First-principles data

ZnBeSe2 (P-4m2) by r2SCAN (remark: signs depend on the cell's orientation) → ions' part of the Pockels coefficient (r51) -0.06 pm/V, ions' part of the Pockels coefficient (r13) -0.37 pm/V
HfP2Se6 (R3) by r2SCAN and r2SCAN+rVV10 (remark: signs depend on the cell's orientation) → ions' part of the Pockels coefficient (r22) -1.69 pm/V, ions' part of the Pockels coefficient (r33) -0.16 pm/V, ions' part of the Pockels coefficient (r41) 0.31 pm/V, ions' part of the Pockels coefficient (r11) -0.06 pm/V, ions' part of the Pockels coefficient (r51) 0.01 pm/V, ions' part of the Pockels coefficient (r13) 0.01 pm/V
La3BiO4Se3 (Amm2) by r2SCAN (remark: signs depend on the cell's orientation) → ions' part of the Pockels coefficient (r42) -24.3 pm/V, ions' part of the Pockels coefficient (r13) -8.90 pm/V, ions' part of the Pockels coefficient (r51) -3.28 pm/V, ions' part of the Pockels coefficient (r23) -2.83 pm/V, ions' part of the Pockels coefficient (r33) -2.50 pm/V
Sr4LaO(BO3)3 (Cm) by r2SCAN (remark: signs depend on the cell's orientation) → ions' part of the Pockels coefficient (r33) 1.00 pm/V, ions' part of the Pockels coefficient (r53) 0.86 pm/V, ions' part of the Pockels coefficient (r62) -0.50 pm/V, ions' part of the Pockels coefficient (r42) -0.57 pm/V, ions' part of the Pockels coefficient (r21) -0.29 pm/V, ions' part of the Pockels coefficient (r31) 0.45 pm/V
GaPSe2S2 (P222) by r2SCAN and r2SCAN+rVV10 (remark: signs depend on the cell's orientation) → ions' part of the Pockels coefficient (r52) 0.56 pm/V, ions' part of the Pockels coefficient (r41) 0.04 pm/V, ions' part of the Pockels coefficient (r63) -0.11 pm/V
MgZnSnSe4 (I-4) by r2SCAN and r2SCAN+rVV10 (remark: signs depend on the cell's orientation) → ions' part of the Pockels coefficient (r41) -1.04 pm/V, ions' part of the Pockels coefficient (r63) -0.11 pm/V, ions' part of the Pockels coefficient (r51) 0.41 pm/V, ions' part of the Pockels coefficient (r13) 0.28 pm/V
P2Te2O9 (Cc) by r2SCAN (remark: signs depend on the cell's orientation) → ions' part of the Pockels coefficient (r33) 3.38 pm/V, ions' part of the Pockels coefficient (r51) -1.04 pm/V, ions' part of the Pockels coefficient (r62) -0.69 pm/V, ions' part of the Pockels coefficient (r31) -0.58 pm/V, ions' part of the Pockels coefficient (r21) -0.12 pm/V, ions' part of the Pockels coefficient (r23) -0.57 pm/V
RbGeIO6 (P312) by r2SCAN (remark: signs depend on the cell's orientation) → ions' part of the Pockels coefficient (r22) 0.07 pm/V, ions' part of the Pockels coefficient (r41) 0.07 pm/V
MgZnO2 (I-42d) by r2SCAN (remark: signs depend on the cell's orientation) → ions' part of the Pockels coefficient (r63) 0.80 pm/V, ions' part of the Pockels coefficient (r41) 0.73 pm/V
FeAsP (Pmn21) by r2SCAN (remark: signs depend on the cell's orientation) → ions' part of the Pockels coefficient (r23) -0.47 pm/V, ions' part of the Pockels coefficient (r33) -0.41 pm/V, ions' part of the Pockels coefficient (r13) -0.22 pm/V, ions' part of the Pockels coefficient (r42) -0.09 pm/V, ions' part of the Pockels coefficient (r51) 0.13 pm/V
In2S3 (diindium trisulfide) (Cm) by r2SCAN and r2SCAN+rVV10 (remark: signs depend on the cell's orientation) → ions' part of the Pockels coefficient (r62) 19.1 pm/V, ions' part of the Pockels coefficient (r11) 6.83 pm/V, ions' part of the Pockels coefficient (r21) 5.40 pm/V, ions' part of the Pockels coefficient (r31) 1.50 pm/V, ions' part of the Pockels coefficient (r53) -0.04 pm/V, ions' part of the Pockels coefficient (r23) -1.78 pm/V
FeGe4P4 (P1) by r2SCAN (remark: signs depend on the cell's orientation) → ions' part of the Pockels coefficient (r22) 0.53 pm/V, ions' part of the Pockels coefficient (r11) 0.35 pm/V, ions' part of the Pockels coefficient (r33) 0.21 pm/V, ions' part of the Pockels coefficient (r12) 0.39 pm/V, ions' part of the Pockels coefficient (r32) 0.44 pm/V, ions' part of the Pockels coefficient (r61) 0.21 pm/V
RbB3O5 (rubidium triborate) (P212121) by r2SCAN (remark: signs depend on the cell's orientation) → ions' part of the Pockels coefficient (r52) -0.51 pm/V, ions' part of the Pockels coefficient (r63) -0.39 pm/V, ions' part of the Pockels coefficient (r41) -0.38 pm/V
Ba2MgAsP (Cmc21) by r2SCAN and r2SCAN+rVV10 (remark: signs depend on the cell's orientation) → ions' part of the Pockels coefficient (r33) -2.75 pm/V, ions' part of the Pockels coefficient (r23) 1.53 pm/V, ions' part of the Pockels coefficient (r42) 1.55 pm/V, ions' part of the Pockels coefficient (r13) 0.80 pm/V, ions' part of the Pockels coefficient (r51) 0.45 pm/V
BiScS3 (R3c) by r2SCAN (remark: signs depend on the cell's orientation) → ions' part of the Pockels coefficient (r13) 5.33 pm/V, ions' part of the Pockels coefficient (r33) 4.45 pm/V, ions' part of the Pockels coefficient (r22) 4.21 pm/V, ions' part of the Pockels coefficient (r51) 3.32 pm/V
Cd4OS3 (Pmn21) by r2SCAN (remark: signs depend on the cell's orientation) → ions' part of the Pockels coefficient (r33) 0.94 pm/V, ions' part of the Pockels coefficient (r51) -0.55 pm/V, ions' part of the Pockels coefficient (r23) -0.48 pm/V, ions' part of the Pockels coefficient (r42) -0.47 pm/V, ions' part of the Pockels coefficient (r13) -0.47 pm/V
Cd5(BO3)3F (Cm) by r2SCAN (remark: signs depend on the cell's orientation) → ions' part of the Pockels coefficient (r13) 1.99 pm/V, ions' part of the Pockels coefficient (r11) 1.34 pm/V, ions' part of the Pockels coefficient (r33) 1.50 pm/V, ions' part of the Pockels coefficient (r42) -0.61 pm/V, ions' part of the Pockels coefficient (r31) 0.66 pm/V, ions' part of the Pockels coefficient (r21) -0.13 pm/V
BaGe2P2 (P42mc) by r2SCAN (remark: signs depend on the cell's orientation) → ions' part of the Pockels coefficient (r33) -0.44 pm/V, ions' part of the Pockels coefficient (r51) -0.19 pm/V, ions' part of the Pockels coefficient (r13) 0.19 pm/V
MgZnSe2 (P3m1) by r2SCAN and r2SCAN+rVV10 (remark: signs depend on the cell's orientation) → ions' part of the Pockels coefficient (r22) 0.31 pm/V, ions' part of the Pockels coefficient (r33) -0.31 pm/V, ions' part of the Pockels coefficient (r13) -0.04 pm/V, ions' part of the Pockels coefficient (r51) 0.15 pm/V
Ga2Te2Se (Cc) by r2SCAN and r2SCAN+rVV10 (remark: signs depend on the cell's orientation) → ions' part of the Pockels coefficient (r33) 2.86 pm/V, ions' part of the Pockels coefficient (r13) -1.80 pm/V, ions' part of the Pockels coefficient (r11) 1.11 pm/V, ions' part of the Pockels coefficient (r51) -0.41 pm/V, ions' part of the Pockels coefficient (r23) -0.63 pm/V, ions' part of the Pockels coefficient (r42) 0.00 pm/V
W2MoTe6 (P-6m2) by r2SCAN and r2SCAN+rVV10 (remark: signs depend on the cell's orientation) → ions' part of the Pockels coefficient (r22) 0.03 pm/V
ZnTiSb2O6 (P1) by r2SCAN (remark: signs depend on the cell's orientation) → ions' part of the Pockels coefficient (r11) 10.8 pm/V, ions' part of the Pockels coefficient (r51) 11.1 pm/V, ions' part of the Pockels coefficient (r21) -10.9 pm/V, ions' part of the Pockels coefficient (r22) -7.28 pm/V, ions' part of the Pockels coefficient (r61) -5.11 pm/V, ions' part of the Pockels coefficient (r13) 3.62 pm/V
Mg2SnSiAs4 (I-4) by r2SCAN and r2SCAN+rVV10 (remark: signs depend on the cell's orientation) → ions' part of the Pockels coefficient (r63) -0.54 pm/V, ions' part of the Pockels coefficient (r41) -0.41 pm/V, ions' part of the Pockels coefficient (r51) 0.00 pm/V, ions' part of the Pockels coefficient (r13) -0.16 pm/V
AlSiCN (P3m1) by r2SCAN (remark: signs depend on the cell's orientation) → ions' part of the Pockels coefficient (r33) -1.17 pm/V, ions' part of the Pockels coefficient (r22) -0.03 pm/V, ions' part of the Pockels coefficient (r13) 0.57 pm/V, ions' part of the Pockels coefficient (r51) 0.40 pm/V